Calculated properties

## CsTlCuAgBr3Cl [P1]
PBEsol results
reciprocal of the direction-averaged inverse hole effective mass: 1.407 mₑ
G$_{H}$: 3.32 GPa
isotropic Young's modulus in the Voigt–Reuss–Hill (VRH) scheme: 8.89 GPa
largest normal-mode wavenumber at the simulation cell's Brillouin-zone center: 376.9 1/cm
enthalpy of mixing ΔH$_{mix}$ from the P1 end members CsTlCu$_{2}$Br$_{3}$Cl and CsTlAg$_{2}$Br$_{3}$Cl: -5.433 meV per atom
Poisson's ratio from the Hill-averaged bulk and shear moduli: 0.340

## cubic BaCaAuBi intermetallic [F$\bar{4}$3m]
PBEsol results
reciprocal of the direction-averaged inverse hole effective mass: 0.300 mₑ
G$_{H}$: 12.06 GPa
isotropic Young's modulus in the Voigt–Reuss–Hill (VRH) scheme: 32.93 GPa
C$_{11}$: 75.12 GPa
C$_{12}$: 23.34 GPa

## monoclinic K$_{2}$Zn$_{2}$STe$_{2}$ [C2/m]
r2SCAN results
reciprocal of the direction-averaged inverse hole effective mass: 0.509 mₑ
largest normal-mode wavenumber at the simulation cell's Brillouin-zone center: 356.0 1/cm

## tetragonal In$_{3}$BP$_{4}$ [P$\bar{4}$m2]
r2SCAN results
reciprocal of the direction-averaged inverse hole effective mass: 0.180 mₑ

## rhombohedral AlFBrI [R3m]
r2SCAN+rVV10 results
remark: doubtful
reciprocal of the direction-averaged inverse hole effective mass: 0.492 mₑ

## BaAu2SnTe2Se2 [C2]
rSCAN results
reciprocal of the direction-averaged inverse hole effective mass: 0.634 mₑ

## trigonal CsRbTeF$_{6}$ [P3]
PBEsol results
remark: doubtful
reciprocal of the direction-averaged inverse hole effective mass: 6.295 mₑ

## rhombohedral LiYSSe [R3m]
r2SCAN results
reciprocal of the direction-averaged inverse hole effective mass: 0.864 mₑ

## hexagonal ordered MgTe$_{0.25}$Se$_{0.75}$ [P6$_{3}$mc]
PBEsol+D3 results
reciprocal of the direction-averaged inverse hole effective mass: 0.536 mₑ

## RbLi2F3 [I4/mmm, #139]
MS1 results
reciprocal of the direction-averaged inverse hole effective mass: 2.328 mₑ

## monoclinic Li$_{2}$HgSiSe$_{3}$Te [Cm]
PBEsol results
reciprocal of the direction-averaged inverse hole effective mass: 0.844 mₑ
G$_{H}$: 13.32 GPa
isotropic Young's modulus in the Voigt–Reuss–Hill (VRH) scheme: 35.42 GPa
largest normal-mode wavenumber at the simulation cell's Brillouin-zone center: 425.2 1/cm
Poisson's ratio from the Hill-averaged bulk and shear moduli: 0.329
isotropic aggregate V$_{P}$: 3.216 km s⁻¹

## LiTiPtGa [F-43m]
PBEsol results
remark: doubtful
reciprocal of the direction-averaged inverse hole effective mass: 1.063 mₑ